Simulation summary

Crystal  Space group  Case  Functional  Result
Ba₂TlSbO₆  #87  pressurized to 4 GPa  HSE12s+SOC  lowest optical phonon frequency at Γ (imaginary shown as negative) 43.63 1/cm
EuAgSF  #129  -  DFT-r2SCAN  lowest optical phonon frequency at Γ (imaginary shown as negative) 36.38 1/cm
K₄GaI₅  #79  -  DFT-PBEsol  lowest optical phonon frequency at Γ (imaginary shown as negative) 27.17 1/cm; one-third of the trace of the high-frequency dielectric tensor 3.576; long-wavelength index of refraction (isotropic average) 1.891; double refraction (ne − no) 0.025
1T-TaSe₂  #164  -1% [11̄00] uniaxial strain  rev-vdW-DF2  lowest optical phonon frequency at Γ (imaginary shown as negative) 149.7 1/cm
tetrataenite (NiFe)  -  +3% [100] uniaxial strain  DFT-HSE06  lowest optical phonon frequency at Γ (imaginary shown as negative) 216.6 1/cm
YZrFeAl3  R3m  -  PET-OMat-S (machine-learned potential)  lowest optical phonon frequency at Γ (imaginary shown as negative) 94.13 1/cm
SnCd₃Te₄  #121  -  DFT-PBEsol  lowest optical phonon frequency at Γ (imaginary shown as negative) 25.22 1/cm; one-third of the trace of the high-frequency dielectric tensor 9.755; long-wavelength index of refraction (isotropic average) 3.123
Hf2ZrSe4Te2  P3m1  at 1 GPa  r2SCAN+rVV10  lowest optical phonon frequency at Γ (imaginary shown as negative) 20.74 1/cm